First-principles data

Crystal	Space group	Theory	Remark	Result
Ni6CoMn8O23F	P1, triclinic	hybrid DFT (HSE06)	-	E_f -1.6 eV/atom
PtWO4	Cmmm, orthorhombic	hybrid DFT (HSE06)	-	average volume per atom 17 Å^3/atom
SrLa2MnO6	P21/c	r²SCAN+U	-	net magnetization 0.0 μB per atom
Cs3Sm7Te12	Pmn21, orthorhombic	HSEsol	4f levels left out	theoretical bandgap 1.3 eV